Computed values

[r²SCAN+rVV10] Ta2MnAl3 [P63/mmc]: mean energy of a set of vacancies = 1.97 eV
[r²SCAN] Y2FeAl8 [P4/mmm]: mean energy of a set of vacancies = 1.32 eV
[r²SCAN] BaNi5Ge3 [Cmcm]: mean energy of a set of vacancies = 1.43 eV
[r²SCAN] Co3CuAl4 [P4/mmm, No. 123]: mean energy of a set of vacancies = 0.94 eV
[r²SCAN] VNi12Ge3 [P4/mmm, No. 123]: mean energy of a set of vacancies = 1.11 eV
[r²SCAN] MnSb3 [Im-3, No. 204]: mean energy of a set of vacancies = 1.17 eV
[PBEsol] Y2AlGe3 [Pnma, No. 62]: mean energy of a set of vacancies = 0.95 eV
[r²SCAN] Mn3Zn5 [Cmmm, No. 65]: mean energy of a set of vacancies = 0.99 eV
[r²SCAN] NdLu2Ni9 [R-3m, No. 166]: mean energy of a set of vacancies = 1.05 eV
[r²SCAN] La2AlGe3 [Imm2, No. 44]: mean energy of a set of vacancies = 0.41 eV
[r²SCAN] Ce4Rh4Si3 [C2/c, No. 15]: mean energy of a set of vacancies = 1.47 eV
[r²SCAN] B2 TiRu [Pm-3m]: mean energy of a set of vacancies = 2.60 eV
[PBEsol] Zr2Ni3Ge4 [Cmce, No. 64]: mean energy of a set of vacancies = 1.04 eV
[r²SCAN] Ti6NbRh5 [Immm]: mean energy of a set of vacancies = 1.30 eV
[r²SCAN] Zr2AlGe [P21/m, No. 11]: mean energy of a set of vacancies = 2.67 eV
[r²SCAN] Zr2Fe3Ni4 [C2/m, No. 12]: mean energy of a set of vacancies = 1.82 eV